Computed values

[DFT-PBEsol] α-cristobalite SiO₂(101) surface with 4.9 single silanol groups per nm², band of the bend of OH bonded to Hf and Si (one mode per cell) at the reacting site before the step O-HfBr3* + H2O → O-HfBr2(OH)* + HBr (earlier: HfBr4 binds at O-H and loses Br as HBr), A_cell = 1.6 nm² (remark: not checked against measurements; rough, from few k-points): IR intensity per cell summed over both in-plane directions = 120 km/mol